First-principles data

A P atom (bonded to 3 H, and to Hf of the surface) of intact adsorbed PH3 on amorphous HfO2 surface with F at an areal density of 6.7 atoms/nm² (coverage 0.84 per nm²) was studied in PBEsol ΔSCF on r²SCAN+rVV10 geometries (remark: its lab check passed, but had no case like this; one small patch, and a learned potential made the glass; the surface is metastable, as it has a lower form; a bond of the surface opens), where its P 2p3/2 core-level binding energy (CLBE, from the surface's pre-adsorption vacuum level, aligned to one measured peak) equals 137.20 eV.